| compound | symmetry | functional | result |
|---|---|---|---|
| CoGa3(BO3)4 | R32 | DFT-r2SCAN | volume 8.4 Å³/atom |
| MnGa2(1-11) | P-1, No. 2 | DFT-r2SCAN | work function φ 4.19 eV |
| Li2CaZrF8 | I-4, No. 82 | HSEsol | volume 11.2 Å³/atom |
| MgInSbTe | I2_12_12_1, No. 24 | DFT-HSE06 | computed minimum direct band gap 1.60 eV; computed band gap in the presence of spin-orbit coupling 1.39 eV |